{"formula": "In2FeF4", "sg": "I4/mmm", "xc": "HSE", "largest spin moment on one atom [μB]": 3.521}
{"formula": "HfTaTi₂O₈", "sg": "Cmmm, orthorhombic", "xc": "GGA-PBE", "largest spin moment on one atom [μB]": 0.353}